Pb$_2$Si$_6$CGe$_7$ (P3m1) by PBE → calculated band-gap energy 0.0 eV
tantalum pentoxide (Cmmm), -0.8% [100] uniaxial strain by PBE → calculated band-gap energy 2.2 eV [measured: unstrained Ta2O5 (phase not stated): band gap = 4.0 eV]
germanium carbide (P6$_3$/mmc), P63/mmc before relaxation by rev-vdW-DF2 → calculated band-gap energy 1.0 eV
ZrHfCl$_4$F$_4$ (P2) by PBE+D3(BJ) → calculated band-gap energy 4.0 eV
Pb$_2$Si$_3$C$_3$Sn$_2$ (R3m), at 12 gigapascals by r2SCAN → calculated band-gap energy 0.0 eV
chalcopyrite zinc silicon arsenide, (100) biaxial strain, ε = -3% by PBE → calculated band-gap energy 0.8 eV [measured: unstrained ZnSiAs2 (chalcopyrite, I-42d): band gap = 1.7 eV (300 K, direct)]
BiSbSe3, sheet by WC → calculated band-gap energy 0.5 eV
demicheleite-(I) (bismuth sulfoiodide), -4.5% uniaxial deformation along [100], cell otherwise fixed by HSE06@PBE → calculated band-gap energy 2.4 eV [measured: unstrained BiSI (Pnma): optical gap = 1.56 eV (light polarised E parallel to c)]